[DFT (PBEsol)] one adsorbed Zn atom on an Ru(10-10) substrate: d_min(adatom–Ru) at the lowest-energy adsorption site = 2.57 Å, height above the topmost atom of the clean surface at the most stable adsorption site = 1.49 Å, Bader partial charge at the energetically preferred site = 0.22 e, magnitude of the adatom's Hirshfeld magnetic moment (spin only) at the lowest-energy site = 0.00 μ_B